Compound  Space group  Case  Functional  Remark  Result  experiment
(10-10)-oriented intermetallic TiNbAl surface  P6_3/mmc, No. 194  7.9 Å slab  PBEsol  -  surface energy 2.52 J/m2  -
Y2ScIn3Se6  C2/m  (010) surface, 12.0 Å film  HSE06  -  electron affinity 2.83 eV  -
K4AgCl5 (potassium silver chloride)  I4, No. 79  (1 0 0)-oriented surface, 4.8 Å slab  N12-SX  -  electron affinity 1.62 eV  -
Pb4Cd2Te3Se3  C2, No. 5  -  vdW-DF-C09  -  formation energy -0.44 eV/atom  -
CmCdO2  P4/mmm, No. 123  -  WC  doubtful: it includes the strain energy of another functional's geometry  energy of mixing from CmO and CdO in the Fm-3m structure 1.923 meV/atom  -
Ca2Pt2Pd2P3  I-4m2  -  PET-MAD-S 1.6 (machine-learned potential)  -  elastic constant C44 29.15 GPa; Poisson's ratio (Hill average) 0.348; longitudinal speed of sound in a polycrystal 4.593 km/s; transverse speed of sound in a polycrystal 2.219 km/s; elastic Debye temperature 284.0 K  -
(11-20)-oriented intermetallic SrCa8Pd6 surface  R-3, No. 148  8.6 Å slab  r2SCAN  -  density of states within about 0.2 eV of the Fermi level 0.295 states/eV per atom  -
VPtSe3Te  Pm, No. 6  -  rVV10  -  density of states within about 0.2 eV of the Fermi level 0.327 states/eV per atom; spin polarisation near the Fermi level 48.63 %; largest spin moment on one atom 1.115 μB  -
ZrNiSi (zirconium nickel silicide)  Imm2, No. 44  Nb replacing Zr (Nb(Zr)) (site 1 of 2), substituted fraction x = 1/8  r2SCAN  -  lattice constant a 3.919 Å; lattice constant b 6.591 Å; lattice constant c 6.856 Å; mean distance from the doped site to its 12 nearest neighbours 2.819 Å; change in volume per atom -1.561 %  -
Cs2SnZn2Te4 (cesium tin zinc telluride)  C2/m, No. 12  -  PBEsol  -  volume 34.6 Å³/atom  -
(1 1 0)-oriented intermetallic NbPdGa surface  I4mm, No. 107  10.2 Å slab  HISS  -  calculated band gap 0.00 eV  -
Mg3Si2 (magnesium silicide)  -  thin (100)-oriented layer, approximately 8 Å thick, with Li on the outermost Mg sites  r2SCAN  -  work function 3.63 eV  -
(1 0 0)-oriented intermetallic Sc2PdCu2 surface  P4/mbm, No. 127  13.7 Å slab  BEEF-vdW  doubtful: it includes the strain energy of another functional's geometry  surface energy 1.27 J/m2  -
dimolybdenum carbide (Mo2C)  P-31m, No. 162  Fe replacing Mo (Fe(Mo)), substituted fraction x = 1/18  PBEsol  -  substitution energy 0.75 eV  -
Ba2NiGe (barium nickel germanide)  R3m, No. 160  (11-20)-oriented surface, 8.5 Å slab  r2SCAN  -  surface energy 0.54 J/m2  -
Zn3CuSn3SiP8  C2  -  HSE06  -  calculated band gap 0.00 eV  -
Sc5HfN4  C2/m  (100) surface, 20.2 Å film  MACE-MPA-0 (machine-learned potential)  -  surface energy 1.11 J/m2  -
intermetallic ZrPtPdIn  F-43m, No. 216  Ge replacing In (Ge(In)), substituted fraction x = 1/8  r2SCAN  -  lattice constant a 6.580 Å; mean distance from the doped site to its 8 nearest neighbours 2.740 Å; change in volume per atom -0.561 %  -
TiSnPtS6 (titanium tin platinum sulfide)  Cm, No. 8  ultrathin sheet, thickness of 2 layers  LDA  -  electron affinity 5.54 eV  -
CdHgGeSe4  I-4  neutral Cd-on-Hg antisite, 35-atom cell, from the pure elements  HSE06  doubtful: it includes the strain energy of another functional's geometry  formation energy -0.84 eV  -
K8BC7  C222, No. 21  near configuration  HSE12  doubtful: it includes the strain energy of another functional's geometry  interaction energy of the pair (negative for attraction) -1.132 eV  -
intermetallic MgYCu4  F-43m, No. 216  Ni replacing Cu (Ni(Cu)), substituted fraction x = 1/16  HSE06  doubtful  substitution energy 0.06 eV  -
Ba2AgO6I  R-3  Br substituting for I, 1 in 4  BLYP  -  substitution energy 2.60 eV  -
intermetallic TaV2Ga  P4/mmm, No. 123  -  PBEsol  -  density of states within about 0.4 eV of the Fermi level 0.833 states/eV per atom  -
silicon monotelluride (SiTe)  Cmc2_1, No. 36  ultrathin sheet, 1L  r²SCAN+D3(BJ)  -  formation energy 0.05 eV/atom  -
VB3  R-3m  (11-20) surface, 4.4 Å film  LDA  -  density of states within about 0.2 eV of the Fermi level 0.350 states/eV per atom  -
Ag4Hg2SeSI4  Cm, No. 8  -  r2SCAN  -  density 6.194 g/cm³; mean distance to the nearest neighbour 2.621 Å; lattice constant a 7.604 Å; lattice constant b 14.05 Å; lattice constant c 7.282 Å; β of the conventional cell 90.09 °  -
Ta5Nb3C4  Cm  W substituting for Nb (site 1 of 3), 16.7% W  r2SCAN  -  lattice constant a 11.24 Å; lattice constant b 3.112 Å; lattice constant c 10.78 Å; mean distance from the doped site to its 3 nearest neighbours 2.144 Å; change in volume per atom -0.897 %  -
gallium arsenide (GaAs)  -  vanadium replacing Ga, substituted fraction x = 1/16  HSE06  -  calculated widest gap near the Fermi level 1.635 eV; calculated gap between filled and empty levels 1.635 eV; net spin moment of the cell 2 μB; largest spin moment on one atom 2.014 μB  undoped GaAs (cubic, F-43m): band gap 1.42 eV (direct)
TiSn2Pt2Se10  C2/m  sheet, 2 layers  r²SCAN+D3(BJ)  -  cleavage energy 0.36 J/m2  -
Co2AlGe (cobalt aluminum germanide)  P4/mmm, No. 123  neutral Al vacancy defect (Vac(Al)), pure-element reservoirs, 32-atom supercell  SevenNet-0 (machine-learned potential)  doubtful: it relaxed to a cell whose proportions differ from the given one's by over 8%  formation energy 1.43 eV  -
Ti2MnF9  P-3m1  Cl substituting for F (next to 1 Mn and 1 Ti), 1 in 27  r2SCAN  -  net spin moment of the cell 18 μB; largest spin moment on one atom 4.397 μB  -